* diamond-cubic Ge [Fd-3m], F–Ga complex ($\mathrm{F_{i}}$–$\mathrm{Ga_{Ge}}$), at the measured lattice, charge 0, C1 but nearly Cs symmetry, atom: the defect's F, with 1 Ge and 1 Ga as neighbours: r2SCAN on-site force constant (stiffest axis, with all other atoms held) 19.5 eV/Å², on-site force constant (middle axis, with all other atoms held) 2.84 eV/Å², on-site force constant (softest axis, with all other atoms held) 0.61 eV/Å²
* Ir [Fm-3m], Sc diffusing by the vacancy mechanism, substitutional on the Ir site, paired with V_Ir: RPBE on r2SCAN geometries (remark: the same calculation in r2SCAN missed its lab check on differences between solutes) activation energy of diffusion with equilibrium vacancies 3.81 eV, activation energy of diffusion at a fixed vacancy concentration 2.33 eV
* silicon vacancy (V_Si) near the interface of SiO$_{2}$ with (001)-oriented Si$_{0.75}$Ge$_{0.25}$ coherently strained to silicon, 3.5 Å from interface 1 on the Si$_{0.75}$Ge$_{0.25}$ side, 1×Ge + 3×Si neighbours, ε$_{F}$ at the Si$_{0.75}$Ge$_{0.25}$ VBM, vs. Si: HSE06 (remark: one site in one model; a nearby site is lower; a lower state of another sort isn't counted; includes a wider rearrangement of the stack; not checked against measurements) formation energy (charge 0) 3.94 eV
* (V_O + N) complex near the interface of an amorphous Al$_{2}$O$_{3}$ layer on ZnO(11-20), 0.5 Å deep in ZnO, measured from interface 1: HSE06 (remark: one site in one model; the defect moves or rebonds away from this site; an unsure charge correction; its depth differs with its charge; not checked against measurements) binding energy (positive if bound) relative to a free N atom (Fermi level at the VBM of ZnO) 5.30 eV